DFT results

Calculations on an O atom (bonded to 2 In and 2 Ga; 3.51 Å from the defect) at interstitial H (charge -1; as H on metal; nearest metals Zn at 1.6 Å, In at 1.9 Å, Ga at 2.8 Å, In at 2.9 Å and In at 2.9 Å) in amorphous In-Ga-Zn oxide (In:Ga:Zn = 1:2:1) with HSE06 on r2SCAN geometries (remark: such values missed their lab check; a learned potential made the glass; usually not the lowest form at this charge) yield a ¹⁷O quadrupolar coupling constant C_Q of 3.46 MHz.
With DFT-r2SCAN, we obtain for an O atom (bonded to 3 In and 1 Zn; 3.41 Å from the defect) at an O vacancy (charge 0; the missing O was bonded to 4 In; nearest metals In at 1.7 Å, In at 1.9 Å, In at 2.1 Å, In at 2.6 Å and Zn at 3.2 Å) in amorphous indium gallium zinc oxide with an atomic ratio of In:Ga:Zn = 5:1:3 (remark: such values missed their lab check; a learned potential made the glass; it may ionize in a larger cell) a ¹⁷O quadrupolar coupling constant C_Q of -2.11 MHz and an EFG asymmetry parameter η of 0.84.
Calculations on an O atom (neighbours Ga at 1.86 Å (which has 4 O), Zn at 1.99 Å (4 O), In at 2.17 Å (4 O), Zn at 2.21 Å (5 O); 3.74 Å from the defect) at an O vacancy (charge 0; the missing O was bonded to 2 In and 2 Zn; nearest metals Zn at 1.7 Å, In at 1.8 Å, In at 2.5 Å, Zn at 2.6 Å and Zn at 3.5 Å) in amorphous indium gallium zinc oxide with an atomic ratio of In:Ga:Zn = 1:1:2 with LAK on r2SCAN geometries (remark: such values missed their lab check; a learned potential made the glass) yield a ¹⁷O quadrupolar coupling constant C_Q of 3.62 MHz and an EFG asymmetry parameter η of 0.59.
Calculations on an O atom (bonded to 2 Ga and 1 Zn at 1.83 to 1.94 Å) in amorphous InGaZnO4 of low density (4.75 g/cm³) (defect-free, quenched sample 3) with LAK on r2SCAN geometries (remark: such values missed their lab check; a learned potential made the glass) yield a ¹⁷O quadrupolar coupling constant C_Q of 4.18 MHz.
Calculations on an O atom (bonded to 3 Ga; 3.54 Å from the defect) (the lower in coupling of 2 such) at interstitial H (charge +1; as a hydroxyl; nearest metals Ga at 2.4 Å, Ga at 2.5 Å, Ga at 2.8 Å, Ga at 3.3 Å and Ga at 3.3 Å) in Ga2O3 in the amorphous state with HSE06 on r2SCAN geometries (remark: such values missed their lab check; a learned potential made the glass; includes a lasting rearrangement of the glass) yield a ¹⁷O quadrupolar coupling constant C_Q of 3.84 MHz.
Calculations on an O atom (bonded to 2 In and 2 Zn; 3.48 Å from the defect) at an O vacancy holding one H (charge -1; as H on metal; the missing O was bonded to 2 In and 2 Zn; nearest metals Zn at 1.8 Å, In at 2.0 Å, In at 2.3 Å, Zn at 2.4 Å and Zn at 3.3 Å) in In-Zn-O in the amorphous phase (In:Zn at. ratio 1:3) with HSE06 on r2SCAN geometries (remark: such values missed their lab check; a learned potential made the glass; it may ionize in a larger cell; metals trap two of the electrons, and in HSE06 such forms are almost never as stable as charge +1) yield a ¹⁷O quadrupolar coupling constant C_Q of -3.66 MHz.
Calculations on an O atom (bonded to 1 Ga and 2 Zn at 1.79 to 1.93 Å) in amorphous indium gallium zinc oxide with an atomic ratio of In:Ga:Zn = 1:3:6 (undefected host, quenched structure no. 4) with HSE06 on r2SCAN geometries (remark: such values missed their lab check; a learned potential made the glass; the sign means little, as η is near 1) yield a ¹⁷O quadrupolar coupling constant C_Q of -4.76 MHz.
Calculations on an O atom (bonded to 2 In and 1 Ga at 1.81 to 2.13 Å) in amorphous In-Ga-Zn oxide (In:Ga:Zn = 10:1:1) (defect-free, quenched sample 1) with r2SCAN with semicore states (remark: such values missed their lab check; a learned potential made the glass) yield a ¹⁷O quadrupolar coupling constant C_Q of 4.74 MHz.